Computed values

SiH(NMe2)3 adsorbed on amorphous HfO2 with 6.7 F per nm², adsorbed without dissociation, 0.84/nm² by r2SCAN+rVV10 (remark: one small patch, and a learned potential made the glass; the surface is metastable, as it has a lower form) → min. d(N–Hf), adsorbate N to surface Hf 2.45 Å, largest Si-N bond length change, adsorbed minus free molecule 0.095 Å, largest C-N bond length change, adsorbed minus free molecule 0.051 Å, largest C-H bond length change, adsorbed minus free molecule -0.010 Å